Compound  Space group  Case  Theory  Remark  Isotropic ²⁹Si hyperfine coupling a [MHz]  Axial ²⁹Si hyperfine coupling b (A∥ = a + 2b) [MHz]
Si (silicon)  -  substitutional S (S_Si), charge +1, spin 1/2, about C3v symmetry, nucleus: Si with 4 Si at 2.35 to 2.37 Å, 2.35 Å from the atom with the most spin, mean of 9 alike  DD-PBE0 on HSE06 geometries  the isotropic part lacks core polarization  4.87  0.13
4H-silicon carbide  P6_3mc  B on the C site (B_C), 4H polytype, charge 0, spin 1/2, on the quasi-cubic site of C, about C1 symmetry, nucleus: Si with 3 C at 1.87 to 1.91 Å and 1 B at 1.97 Å, 1.97 Å from the atom with the most spin  r2SCAN on HSE06 geometries  the isotropic part lacks core polarization  -13.0  -13.3
beta-Si3N4  P63/m  Al on Si's site next to interstitial O, charge 0, spin 1/2, about C1 symmetry, nucleus: Si with 4 N at 1.70 to 1.78 Å, 2.43 Å from the atom with the most spin  DD-PBE0 on HSE06 geometries  the isotropic part lacks core polarization  2.69  -0.61
alpha-quartz silicon dioxide  P3_221  pair made of an O self-interstitial and H at an interstitial site (O_i–H_i), charge 0, spin 1/2, about C1 symmetry, nucleus: Si with 4 O at 1.59 to 1.63 Å, 3.14 Å from the atom with the most spin  r2SCAN on HSE06 geometries  the isotropic part lacks core polarization  2.47  0.37